Calculated properties

ZnCd2SeSTe (space group C2) / PBEsol / conduction-band effective mass: 0.07 m0